DFT results

GFN1-xTB (tight binding) gives ordered Si₀.₇₅Ge₀.₂₅ [P4̄m2, no. 115] a volume of 23 Å^3/atom.
DFT-PBEsol predicts that the (001) surface of rock-salt ScSe [Fm-3m] (13.5 Å film) has a surface energy σ of 0.5 J m-2.